Computed values

[r2SCAN+rVV10] a-Al-Ba-O (cation ratio Al:Ba = 68:32) (remark: a learned potential made the glass; this method failed its lab check; its conductivities tend to be low): diffuson thermal conductivity (Allen-Feldman) at 300 K = 0.711 W/mK, thermal diffusivity coefficient at 300 K = 0.365 mm²/s
[r2SCAN+rVV10] a-IGTO (Ga:In:Sn = 47:29:24) (remark: a learned potential made the glass; this method failed its lab check; its conductivities tend to be low): diffuson thermal conductivity (Allen-Feldman) at 300 K = 0.830 W/mK, thermal diffusivity coefficient at 300 K = 0.326 mm²/s
[r2SCAN+rVV10] a-Ta-Ba-La-Si-O (cation ratio Ta:Ba:La:Si = 60:20:10:10) (remark: a learned potential made the glass; this method failed its lab check; its conductivities tend to be low): diffuson thermal conductivity (Allen-Feldman) at 300 K = 0.563 W/mK, thermal diffusivity coefficient at 300 K = 0.269 mm²/s
[r2SCAN+rVV10] amorphous germanium-tellurium-sulfur (33 at.% Ge, 49 at.% Te and 18 at.% S) (remark: a learned potential made the glass; this method failed its lab check; its conductivities tend to be low): diffuson thermal conductivity (Allen-Feldman) at 300 K = 0.132 W/mK, thermal diffusivity coefficient at 300 K = 0.108 mm²/s